monoclinic MgMoO3 (space group C2/m) by r²SCAN => magnetic moment 0.0 μB/atom
orthorhombic CeRh (space group Cmcm) by GGA-PBE => magnetic moment 0.0 μB/atom